Simulation summary

Compound, Symmetry, Case, Method, Remark, Computed E_gap [eV]
Y4CdPdAg2, P4/mmm, 1 + 1 superlattice, hybrid DFT (HSE06), -, 0.0
AlFePRu, Pmm2, 1 + 1 superlattice, hybrid DFT (HSE06), doubtful: the cell isn't fully relaxed, 0.0